DFT results

nitrided SiO2 film on the Si(001) substrate, added N atom (bonded to 1 H at 1.02 Å and 2 Si at 1.71 to 1.73 Å; 0.8 Å into the Si from the interface) at a regular Si-Si bond with added NH (charge 0; 0.8 Å into the Si from the interface) in a stack / r2SCAN ΔSCF on HSE06 geometries (remark: atoms' shifts narrowly missed their lab check; one small model of the interface) / Si-VBM-referenced N 1s binding energy Eb with single-line calibration to experiment 397.27 eV
bare TiN(100), surface N atom (bonded to 5 Ti, and to Si of the adsorbate; level with the adsorbate-free surface's top heavy atom) beside intact adsorbed SiH3(NMe2), coverage 0.86 per nm² / RPBE ΔSCF on r2SCAN+rVV10 geometries (remark: its lab check passed, but had no case like this) / N 1s BE (vs. EF, one-point calibration to experiment) 397.41 eV / N 1s chemical shift referenced to the substrate's own N 1s line 0.19 eV
clean Ge(100)-p(2×2) surface with asymmetric dimers, N atom (bonded to 2 C and Si, and to Ge of the surface; one of 2 alike) of intact adsorbed SiH(NMe2)3, coverage 0.78 per nm² / r2SCAN ΔSCF on r2SCAN+rVV10 geometries (remark: its lab check passed, but had no case like this) / N 1s BE (vs. E_vac of the adsorbate-free surface, one-point calibration to experiment) 405.10 eV
clean Cu(111), N atom (bonded to 2 C and Zr, and to Cu of the surface; one of 2 alike) of intact adsorbed Zr(NMe2)4, coverage 0.67 per nm² / RPBE ΔSCF on r2SCAN+rVV10 geometries (remark: its lab check passed, but had no case like this) / N 1s BE (vs. EF, one-point calibration to experiment) 398.25 eV